compound & space group & method & energy of mixing from Ca6HfS8 and Ca6HfSe8 in the Fm-3m structure [meV/atom] \\
\hline
Ca6HfSe7S & I4mm & DFT-LDA & 3.093 \\